Simulation summary

Calculations on In on Al's site near the interface of amorphous Al2O3 on amorphous In3GaZn2O8 (1.0 Å into the amorphous Al2O3 from interface 2, at a site bonded to 5 O) with TASK (remark: one site in one model; shallow levels aren't counted) yield a charge state stable throughout the band gap of amorphous In$_{3}$GaZn$_{2}$O$_{8}$ of 0.00 e. Calculations on a vacuum-separated HfO$_{2}$ (101) slab containing 8 cation planes and constructed from the tetragonal structure (space group P42/nmc) (orientation given for a 3.6 × 3.6 × 5.2 Å bulk cell, each surface carrying 4 adsorbed H$_{2}$O per 45 Å²) with r2SCAN+rVV10 (remark: this method missed its lab check; it may have no barrier to the lower form; only metastable) yield a surface energy per unit area (mean of both faces, relative to the crystal and free H2O at 0 K) of -0.28 J m-2 and an adsorption energy per H$_{2}$O relative to the bare film (negative if favorable) of -1.282 eV. Calculations on cyclo[CH$_{2}$CH$_{2}$CH$_{2}$CH$_{2}$CH$_{2}$]/ScSi(010), Sc/Si termination, axes c < a < b with rev-vdW-DF2 yield a maximum C–C bond distance in the adsorbate of 1.55 Å. Calculations on the reaction AlH(N(CH3)2)2* → Al(N(CH3)2)2* + H* on Al/Cu-terminated θ-CuAl2(101) with rev-vdW-DF2 (remark: this method puts whole depositions too far uphill) yield a Δ$_{r}$E for separately adsorbed species of 0.18 eV.